Calculated properties

Q: What does r2SCAN give for a disordered solid solution of Cu3VPO8 (space group P-1)?
A: The energy of formation is -1.7 eV/atom.

Task: estimate the HSE06 result for the (10-14) surface of VSiF6 (space group R-3) (ending in F over F and VSiF2, from the bulk band edges).
Answer: ionization energy 6.6 eV

Q: What does r2SCAN give for a (111)-oriented C-type holmia surface (terminated by 3 O, with 3 O and 3 O beneath)?
A: The surface energy is 1.1 J/m2.

Q: What does r2SCAN give for a (100)-oriented Ca2Fe2Ge2C surface (space group C2/m) (Ca-terminated, with C beneath and, on the other side, Ge-terminated, with Fe beneath)?
A: The mean surface energy is 1.48 J/m² and the mean tensile surface stress averaged over directions is 0.6 N/m.

Task: estimate the r2SCAN with HSE06 band edges result for Cu vacancy in AgCuS (space group Pnma) (in the growth that favours it most).
Answer: formation energy with Fermi level in mid gap 0.05 eV

Task: estimate the r2SCAN result for a (001)-oriented surface of LaCuZr2N4 (lanthanum copper zirconium nitride) (space group Cmcm) (terminated by a half-occupied layer of LaCuN, with N beneath, from the bulk band edges).
Answer: electron affinity 2.7 eV

Task: estimate the r2SCAN result for the (001) surface of FeSnOS (space group P4/nmm) (ending in Sn over S).
Answer: work function 3.7 eV

Q: What does HSE06 give for a (111)-oriented surface of Na3NiH5 (sodium nickel hydride) (space group Cmcm) (Na-terminated, with Na beneath, from the bulk band edges)?
A: The electron affinity is 1.1 eV.